DFT results

PBEsol run on ordered In0.875Ga0.125Te (C2), point defect Ga_{i}^0, 32-atom supercell, referenced to the pure elements (remark: doubtful) finished: defect formation enthalpy ΔH_f = 1.36 eV
HSE06 run on cesium manganese iodide (Cs3MnI5) (I4/mcm), point defect V_{Cs}^0 (11-fold site), 36-atom supercell, referenced to the pure elements (remark: doubtful: it includes the strain energy of another functional's geometry) finished: defect formation enthalpy ΔH_f = 4.56 eV
r2SCAN+rVV10 run on N1 O2 Ti1 Y1 (I212121), point defect V_{Ti}^0, 40-atom supercell, referenced to the pure elements finished: defect formation enthalpy ΔH_f = 8.67 eV
PBEsol run on indium gallium aluminum phosphide (In2GaAl3P6) (P3m1), point defect V_{P}^0 (site 1 of 6), 36-atom supercell, referenced to the pure elements (remark: doubtful) finished: defect formation enthalpy ΔH_f = 2.27 eV